W3Ti2Si2C7 (space group R3m)
functional: DFT-PBEsol
volume: 12 Å³ per atom

AgNCO (space group P2₁/m, monoclinic), pressure: 3 GPa
functional: r2SCAN+D3(BJ)
longest distance from C to its first shell of neighbours: 1.196 Å
change in volume: -8.697 %

Pd₉Fe₇ (space group I4/mmm, tetragonal), (110) in-plane biaxial strain of +1%, no out-of-plane cell relaxation
functional: DFT-PBEsol
remark: not the ground state
net moment: 0.2 μB per atom

Nb2Se5 (space group Pmmn), on the lattice of V2Se5
functional: r2SCAN+D3(BJ)
mean distance to the nearest neighbour: 2.467 Å
mean distance from the Nb site to its 5 nearest neighbours: 2.536 Å